First-principles data

Calculations on Si2C3 (space group R3m) (6 GPa) with rSCAN yield a calculated bandgap energy of 0.00 eV.
Calculations on In4P2NSb (space group R3m) with PBEsol yield a calculated bandgap energy of 0.00 eV.
Calculations on the Au-Cu-Sn compound Au3CuSn4 (space group Pmma) (uniaxial [001] strain of +2%) with r2SCAN yield a calculated bandgap energy of 0.00 eV.
With LDA, we obtain for MnS (manganese sulfide) (space group R-3m) ((0001) in-plane biaxial strain of +2.4%) a calculated bandgap energy of 0.25 eV.